lutetium orthoaluminate (space group No. 8) by RPBE (remark: doubtful: it includes the strain energy of another functional's geometry) -> formation energy -2.82 eV per atom
TaTiCSi (space group No. 160) by SevenNet-0 (machine-learned potential) -> formation energy -0.77 eV per atom